Computed values

crystal & space group & theory & bulk modulus K [GPa] \\
\hline
monoclinic TiNi12Ca7O32 & Cm & r2SCAN+U & 144 \\
tetragonal InNaS2 & I-42d & r2SCAN meta-GGA & 31 \\